Formula; Space group; Case; Theory; Remark; Result
dangling bond on a Si atom bound to one other Si and two O atoms in the vicinity of the SiO2 interface on (110) Si0.75Ge0.25 pseudomorphic to Si; -; 1.4 Å into the amorphous SiO2 from interface 1, total charge 0, reaction: Si-F + H2O → Si-OH + HF; RPBE; "one path at one site in one model; an end point may not be fully relaxed; the reactants have a lower arrangement; not checked against measurements"; energy change of the reaction (products minus reactants) -0.44 eV
oxygen vacancy with incorporated hydrogen near the interface between amorphous HfO2 and the amorphous SiO2 beneath it; -; depth in a-SiO2 = 5.5 Å, relative to interface 1; hybrid DFT (HSE06); "one site in one model; shallow levels aren't counted; the passivant doesn't stay bonded at the defect; its depth differs with its charge"; "thermodynamically stable charge state with E_F at the valence band maximum of amorphous HfO2 3 e; equilibrium charge state at E_F = E_C in a-HfO2 -1 e"
adsorbate-free Al (111) facet; -; "surface Al atom (bonded to 9 Al, and to Si of the adsorbate; 0.3 Å above the adsorbate-free surface's top heavy atom) beside intact adsorbed SiH2I2, adsorbed at an areal density of 0.91/nm²"; PBEsol ΔSCF on r²SCAN+rVV10 geometries; its lab check passed, but had no case like this; "Al 2p3/2 core-level binding energy relative to E_F (calibrated against one experimental peak) 72.65 eV; Al 2p3/2 relative binding energy (substrate line set to zero) 0.01 eV"
4H-SiC; P63mc; C on Si's site next to Ti on Si's site, 4H polytype, charge -1, spin 1/2, on the quasi-cubic site of Si and the quasi-cubic site of Si, about C1 symmetry, nucleus: Si with 4 C at 1.84 to 1.90 Å, 3.17 Å from the atom with the most spin; PBEsol on HSE06 geometries; the isotropic part lacks core polarization; "²⁹Si Fermi contact term -25.4 MHz; ²⁹Si anisotropic HFCC A_aniso (A∥ = A_iso + 2A_aniso) -1.08 MHz"